Simulation summary

Task: estimate the RPBE result for V on Co's site at the basal ⟨a⟩ edge dislocation in cobalt [#194] (b = 1/3⟨11-20⟩, ξ ∥ ⟨1-100⟩, gliding on (0001), periodic images of the defect 8.7 Å apart along the line).
Answer: bulk value of the shortest V bond length 2.52 Å, Löwdin charge of V in the bulk 0.16 e and m_Hirshfeld(V) in the bulk 1.36 μ_B

Task: estimate the DFT (r2SCAN) result for V on Si's site at the Si core of the basal 30° Shockley partial in silicon carbide [#186] (4H polytype, Burgers vector 1/3⟨1-100⟩, line along ⟨11-20⟩, glide plane (0001), core structure: glide set, with its core atoms paired along the line, one defect per 12.3 Å of line).
Answer: nearest-neighbor distance of V in bulk, q = 0 1.96 Å, net charge on the vanadium atom from Löwdin population analysis, for the bulk defect with total charge 0 1.13 e, local magnetic moment of V in the bulk host, charge state 0 (Hirshfeld partitioning) 0.92 μ_B and defect-induced volume change upon relaxation in the bulk, charge 0 3.9 Å^3